Formula, Space group, System, Functional, Remark, Result
GaInSc2O6, R3, "tin atom occupying a gallium lattice site (SnGa), 1 in 4", SCAN, doubtful: it includes the strain energy of another functional's geometry, substitution energy E_sub 2.45 eV
InGa2AsSb2, P3m1, "(11-20) surface, 8.8 Å film", MACE-MPA-0 (machine-learned potential), -, surface energy 0.36 J/m²
AlPtMo6, Pm-3, -, DFT-PBE, -, lattice parameter along the a axis 4.990 Å
delafossite RhAgO2(11-20) surface, R-3m, 4.7 Å film, DFT-PBE, -, mean NN distance 2.023 Å; geometric slab thickness excluding atomic radii 2.949 Å; separation of the closest pair of atoms 1.993 Å